With r²SCAN, we obtain for an O atom (bonded to 4 Zn; 4.00 Å from the defect) at interstitial H (charge +1; as a hydroxyl; nearest metals Zn at 2.4 Å, Zn at 2.6 Å, Zn at 3.1 Å, Ga at 3.1 Å and Zn at 3.1 Å) in Ga-Zn-O in the amorphous phase (Ga:Zn at. ratio 1:5) (remark: not checked against measurements; a learned potential made the glass; without the cell's charged background, about 0.2 eV higher per unit of positive charge; with the core hole its sign may differ) an O 1s binding energy shift in the initial-state approximation, relative to the O mean in the pristine film of 0.05 eV and an initial-state contribution to the O 1s binding energy shift, referenced to the same atom with no defect present of 0.12 eV.

Calculations on 3C-SiC (F-43m) with Be on 1.56% of the Si sites (7.6×10²⁰ cm⁻³) (periodic array of neutral dopants, at the undoped r2SCAN lattice, site symmetry 3m, no spin-orbit coupling) with r²SCAN (remark: the same calculation in HSE06 missed its lab check; another form is close in energy, and other methods may prefer it) yield a rigid-band m*_opt of the dopant-free host at matched hole concentration of 0.688 m₀ and a rigid-band unscreened plasma energy of the pristine host at equal hole density of 1.23 eV.

Calculations on rock salt AlN with Li on 4.17% of the cation sites and Hf on 8.33% of the cation sites (stress-free, one quasi-random Al42Hf4Li2N48 cell) with HSE06 on r²SCAN+rVV10 geometries (remark: not checked against measurements) yield a valence-band-edge shift from the wurtzite phase, referenced to the anions of 0.16 eV and a ΔEc relative to wurtzite (anion-aligned) of -0.95 eV.

With RPBE//rev-vdW-DF2, we obtain for the reaction TaH2(NH3)Cp2* → TaH2(NH2)Cp2* + H* on N-terminated ε-TaN(10-11) (remark: an adsorbate's ring lies on the surface, and has nearly left its metal; the saddle is mainly another motion than the bond's breaking) an Ea from the adsorbed reactant of 1.34 eV.

With r²SCAN, we obtain for In2O3 (Ia-3) doped with phosphorus to 9.5×10²⁰ cm⁻³ (3.12% of the indium sites) (dopants neutral and periodically repeated, 6-fold coordinated by O, cell held at the undoped r2SCAN lattice, Wyckoff site symmetry 2) (remark: not checked against measurements) an average P nearest-neighbor distance of 1.999 Å, a smallest interatomic separation between P and its nearest neighbors (NN) of 1.556 Å, a maximum P–ligand bond length of 2.853 Å, a shift of P away from its nominal lattice site of 0.47 Å, a mean undoped-host bond length at the substitution site of 2.189 Å and a mean normal strain (εxx + εyy + εzz)/3 on freeing the cell of 0.177 %.

With harmonic transition-state theory on optB88-vdW//rev-vdW-DF2, we obtain for the reaction Zr(CH3O)(MeCp)2* → Zr(MeCp)2* + CH3O* on Al-terminated D023-ZrAl3(110) (remark: the same calculation in rev-vdW-DF2 missed its lab check on barriers; the barrier may be far too high, as the path may not begin at the reactant's lowest pose) a base-10 logarithm of the forward reaction rate constant in s⁻¹ at 200 °C of 0.0, a base-10 logarithm of the forward reaction rate constant in s⁻¹ at 300 °C of 2.4, a base-10 logarithm of the forward reaction rate constant in s⁻¹ at 400 °C of 4.1 and a log10 of the backward rate constant in site⁻¹ s⁻¹ at 300 °C and unit coverages of 3.4.

With GGA-PBEsol, we obtain for the band of the bend of NH bonded to Ga and Si (the higher in wavenumber of 2 such; one mode per cell) at the reacting site after the step N-H* + SiMe3(NMe2) → N-SiMe3* + HNMe2 on NH2/H-terminated GaN(10-10) (one NH2 on each surface Ga, one H on each surface N) (1.0 nm² supercell) (remark: another conformer than in r2SCAN+rVV10; the product may have lower forms) a band position (harmonic approximation) of 1163 cm^-1.

Calculations on the reaction RhCl(CO)2* → RhCl(CO)* + CO* on Al/Rh-terminated RhAl(110) precovered with 5.9 Cl per nm² (1.01 nm² cell) with r²SCAN+rVV10//rev-vdW-DF2 (remark: the same calculation in rev-vdW-DF2 missed its lab check on clean surfaces' barriers) yield a TS energy vs. gas-phase reactant of -1.62 eV and a change in transition-state energy from the clean surface, with both energies relative to the gas of 1.87 eV.

Calculations on C on O's site in rutile GeO2 [P42/mnm] (charge -1, 1 unpaired electron) with PBEsol (partly with r²SCAN force constants) + T-matrix (remark: not checked against measurements; the defect's scattering is probably a little low; a charged defect's resonance can depend on the cell's size; leaves out scattering by the defect's spin or reorientation) yield a minimum resonant phonon-scattering frequency, sharp or broad, from the phase shifts δ(ω) of 5.8 THz.

Calculations on a Bi_Ag center in Ag [Fm-3m, no. 225] with r²SCAN yield a Bader charge on Bi of 0.19 e, a local magnetic moment on Bi of 0 Bohr magnetons, an Ω_rel of 12.4 Å3 and a closest Bi-Ag contact of 2.99 Å.

Calculations on an Ar_i center in alpha-GeSe [Pnma, no. 62] with r²SCAN+rVV10 (remark: this charge state isn't settled) yield a distance between Ar and its nearest neighbor Ge in the +1 charge state of 2.78 Å.

Calculations on cleavage along a (100) plane doped with Ta at Mo sites in Mo [Im-3m, no. 229] (Ta coverage 2.52 atoms nm⁻² or 1 per 4 primitive 1×1 cells, no net cell charge, cleavage through a 1.58 Å interlayer gap) with RPBE on rescaled r²SCAN geometries (remark: the same calculation in r2SCAN missed its lab check; may be of another magnetic state) yield a change in relaxed ideal work of fracture per Ta atom (energy at the new surface minus that in the bulk, negative if embrittling) of 0.26 eV and a relaxed (W_sep − W_sep,pure)/W_sep,pure of 1.7 %.

Calculations on the reaction C2H4(g) → C2H4* (addition to dangling bonds; one C atom bonds to each site) at the two atoms of one dimer (bare Ge and bare Ge) on Cl-terminated Ge(001)-(2×1) except at the reaction site (surface cell area 2.56 nm²) with r²SCAN+rVV10 yield a d(C–Ge) in the product (shorter of the two new bonds) of 2.02 Å and a newly formed C-Ge bond length in the product (longer of two) of 2.02 Å.

With r²SCAN+rVV10, we obtain for Pca2_1 ZrO2:Ca with 3.12% Ca on the cation sublattice and 1.56% compensating plus 3.12% uncompensated V_O on the O sublattice (stress-free cell, one SQS of composition Zr31CaO61, uniform +P to -P reversal, polar ↔ spacer layers) (remark: not checked against measurements; an electronic state is unsure) a polarization switching barrier of 37.2 meV per formula unit, an energy of the switched state relative to the initial state, with the dopant sites unchanged of 27.5 meV per formula unit and a c-axis spontaneous polarization, half the polarization change on switching of 50.3 μC/cm2.

With G0W0@ωB97X-D3(BJ)//ωB97X-D3(BJ), we obtain for gaseous CoCp(C2H4) (name: (cyclopentadienyl)(ethylene)cobalt) (remark: not checked against measurements) an EB of occupied level 7 (numbered from the HOMO, degenerate levels grouped) of 9.4 eV, an EB of occupied level 8 (numbered from the HOMO, degenerate levels grouped) of 9.6 eV, an EB of occupied level 9 (numbered from the HOMO, degenerate levels grouped) of 9.8 eV, an EB of occupied level 10 (numbered from the HOMO, degenerate levels grouped) of 10.5 eV, an EB of occupied level 11 (numbered from the HOMO, degenerate levels grouped) of 10.9 eV and an EB of occupied level 12 (numbered from the HOMO, degenerate levels grouped) of 11.1 eV.

Calculations on N on O's site near the interface of amorphous HfO2 on amorphous InGa3Zn2O8 (0.1 Å into the amorphous InGa3Zn2O8 from interface 1, at a site bonded to 2 Hf + 1 In) with HSE (remark: one site in one model; this method missed its lab check) yield an isotropic 14N hyperfine parameter at the most spin-polarized atom in charge state 0 of 22.6 MHz.

With r²SCAN, we obtain for the substitutional Al-W pair (both on Cu sites) in Cu [Fm-3m, no. 225] (supercell size: 108 sites) (remark: not checked against measurements; may not be converged with the k-mesh; only an order of magnitude, with no vibrational entropy) a log₁₀ Keq for the pairing reaction X + Y ⇌ XY at 100 °C (dilute limit, concentrations normalized per host atom) of 2.2 and a log₁₀ Keq for the pairing reaction X + Y ⇌ XY at 400 °C (dilute limit, concentrations normalized per host atom) of 1.9.

With r²SCAN ΔSCF on r²SCAN+rVV10 geometries, we obtain for a C atom (bonded to 3 H and Si; one of 3 alike) of intact adsorbed SiMe3(NMe2) on clean (101)-oriented anatase-type TiO2 surface (adsorption density 0.86 nm⁻²) (remark: not checked against measurements) a ΔBE(C 1s) vs. C bonded to 3 H and 1 Si in Me3SiNMe2(g) of 0.15 eV, a C 1s XPS binding energy shift due to initial-state effects, relative to C attached to 3 H and Si in N-(trimethylsilyl)dimethylamine (TMSDMA) vapor of 1.09 eV and a C 1s final-state shift relative to C bonded to 3 H and Si in gas-phase DMATMS of -0.94 eV.

Calculations on the (Ta_Sn–Ga_Sn) defect complex in rutile SnO2 (most stable configuration of each charge state) with DD-r²SCAN (remark: not checked against measurements) yield a lowest eigenvalue of the elastic dipole tensor in charge state 0 (positive for lattice expansion) of -12.4 eV, a second-largest principal component of the elastic dipole tensor for charge state 0 (positive if the defect expands the lattice) of -10.6 eV and a highest principal component of the elastic dipole tensor, P_max (charge state 0, positive for expansion of the host) of -5.6 eV.

With HISS, we obtain for an O vacancy in amorphous InGaZnO4 (mean over sites) (remark: a learned potential made the glass; not checked against measurements; some of its traps are shallow in r2SCAN, and may ionise in a larger cell) a transition level ε(0/2+) measured down from the CBM of 0.14 eV and a position of the +2/0 charge-state transition below the conduction band bottom, once each charge state has taken any downhill hop of 0.04 eV.

Calculations on an As vacancy near the Al2O3/Ga-terminated GaAs(001) interface (1.7 Å into GaAs from interface 1 (cation-terminated top (001) face of GaAs, in contact with Al2O3)) with TASK (remark: one site in one model; the defect moves or rebonds away from this site; includes a wider rearrangement of the stack; the same calculation in HSE06 missed its lab check) yield a (-1/-3) charge transition level above the VBM of GaAs of 0.76 eV.

Calculations on the reaction Rh(EtCp)(CO)2(g) → Rh(s) + cyclo[C(CHCH3)CHCHCHCH](g) + 2 CO(g) + 1/2 H2(g) with RPBE//rev-vdW-DF2 (remark: this method missed its lab check, putting depositions too far uphill) yield a reaction energy (electronic) of 2.40 eV, a ΔG_rxn (200 °C, each gas at 1 bar) of 0.40 eV, a ΔG_rxn (300 °C, each gas at 1 bar) of 0.04 eV and a ΔG_rxn (400 °C, each gas at 1 bar) of -0.32 eV.

With r²SCAN+rVV10, we obtain for the reaction B2H6(g) → BH3* + BH3(g) (dissociative adsorption; one BH3 stays on the Ge atom) at the two atoms of one dimer (bare Ge and bare P) on H-terminated Ge(001)-(2×1) except at the reaction site (surface cell area 2.56 nm²) (remark: not checked against measurements) an adsorption energy of the reactant before it reacts (negative values mean binding) of -0.24 eV, an E(separated products) − E(separated reactants) of 1.28 eV and an overall reaction energy at the best site found, separated reactants to separated products of 0.74 eV.

With transition-state theory with Eckart tunneling on PBE0-D3(BJ)//ωB97X-D3(BJ), we obtain for the gas-phase reaction Hf(MeCp)2(CH3)2 + Si(OH)(CH3)(OSiH3)2 → Hf(OSi(CH3)(OSiH3)2)(MeCp)(CH3)2 + MeCpH (second reactant: a molecular model of a silanol beside a methyl; surface modeled: a low-k organosilicate; MeCpH: 1-methylcyclopentadiene) (remark: not checked against measurements; part of the path wasn't followed, so the barrier may be higher) a log10 rate constant (cm3 molecule-1 s-1, 100 °C, high-P limit) of -23.2, a log10 rate constant (cm3 molecule-1 s-1, 200 °C, high-P limit) of -22.1, a log10 rate constant (cm3 molecule-1 s-1, 300 °C, high-P limit) of -21.3 and a log10 rate constant (cm3 molecule-1 s-1, 400 °C, high-P limit) of -20.8.